First-principles data

[PET-OMat-S (machine-learned potential)] Fe₆Ga₆Hf (space group Immm, No. 71), +1.5% isotropic strain within the (001) plane: strain energy Es = 4.954 meV atom⁻¹, half-trace of the in-plane stress tensor (compression negative) = 3.722 GPa
[r²SCAN] AgRbSe (space group F4̄3m, No. 216): computed smallest direct gap = 0.796 eV
[GGA-PBEsol] Ge₃Si₇Sn₂ (space group Cm, No. 8), +1.5% strain applied along the [001] axis: average volume per atom = 22.8 Å³ per atom
[SevenNet-0 (machine-learned potential)] B2 PdMn (space group Pm-3m), +3% biaxial strain in the (110) plane, other dimensions held: strain energy Es = 26.50 meV atom⁻¹, half-trace of the in-plane stress tensor (compression negative) = 8.657 GPa
[GFN1-xTB (tight binding)] AlGa₅N₆ (space group P6̄m2, No. 187) (remark: doubtful: it relaxed to a cell whose proportions differ from the given one's by over 8%; without LO-TO splitting): highest-frequency Γ mode without LO–TO splitting = 574 cm⁻¹
[GGA-PBEsol] Li4TaCo3O8 (space group R-3m) (remark: doubtful: the gap is so narrow that the bands may be crossed or inverted): computed VBM–CBM gap = 0.02 eV
[GGA-PBEsol] tetragonal ClOY (space group P4/nmm, No. 129), -1.5% isotropic strain within the (001) plane (remark: doubtful): harmonic average of the effective mass of holes over crystal directions = 0.943 m_e
[SevenNet-l3i5 (machine-learned potential)] pyrite-type AlHO₂, +2.4% strain applied along the [001] axis: strain energy Es = 4.110 meV atom⁻¹, uniaxial stress (tension positive) = 7.733 GPa
[GGA-PBEsol] PbSe₂Sn (space group R3̄m, No. 166), -3.6% isotropic strain within the (101̄0) plane: relative change in the (101̄0) interplanar spacing = 3.532 %
[r2SCAN+rVV10] HfPtS4 (space group P2/m), -2.4% biaxial strain in the (100) plane: harmonic average of the effective mass of holes over crystal directions = 0.643 m_e, strain energy Es = 12.67 meV atom⁻¹, half-trace of the in-plane stress tensor (compression negative) = -4.103 GPa
[PW91] N₃NbTi₂ (space group Immm, No. 71): density of electronic states g(E) within roughly 0.2 eV on either side of the Fermi level = 0.429 states/eV per atom
[PET-OMat-S (machine-learned potential)] Co₃NiSi₄ (space group R3, No. 146), +3% isotropic strain within the (0001) plane: strain energy Es = 22.26 meV atom⁻¹, half-trace of the in-plane stress tensor (compression negative) = 10.49 GPa